DFT results

compound; symmetry; functional; result
Cs(H3PO4)(H2PO4); P21/c; r²SCAN; "ratio of bulk modulus to shear modulus 2.27; longitudinal speed of sound 3.24 km s⁻¹; transverse sound velocity 1.71 km s⁻¹; mean acoustic wave velocity 1.91 km s⁻¹; Debye temperature T_D 245 K; minimum lattice contribution to the thermal conductivity 0.69 W/mK"
MgCu9Sb2; R-3m; r²SCAN; N(E_F) 0.25 per eV per atom
RbMoF4; P21/c; r2SCAN+U shifted to the HSE06 gap; "589 nm index of refraction with vibration direction nearly normal to (001) 1.57; refractive index along the b axis at 589 nm 1.58; refractive index at 589 nm for light polarized at 3° to a 1.60"
monoclinic InHfSc3; P2_1/m; r²SCAN; "NN Sc–Hf separation 3.06 Å; NN Sc–In separation 3.11 Å"
monoclinic ZnSrTeO5; C2/c; r²SCAN; "average volume of strontium atoms by Bader partitioning 16.9 Å3; average volume of zinc atoms by Bader partitioning 11.0 Å3; average volume of tellurium atoms by Bader partitioning 8.5 Å3; average volume of oxygen atoms by Bader partitioning 14.4 Å3"
orthorhombic CuMnAs; Pnma; HSE06; calculated energy band gap 0.37 eV
tetragonal Zn2Mg6Ba; P4/mmm; r²SCAN; "reflectivity at 450 nm 82 %; reflectivity at 550 nm 74 %; reflectivity at 633 nm 72 %; reflectivity at 650 nm 72 %"
tetragonal In5MnHf; P4/mmm; r²SCAN; "average volume of hafnium atoms by Bader partitioning 18.3 Å3; average volume of manganese atoms by Bader partitioning 14.5 Å3; average volume of indium atoms by Bader partitioning 24.5 Å3"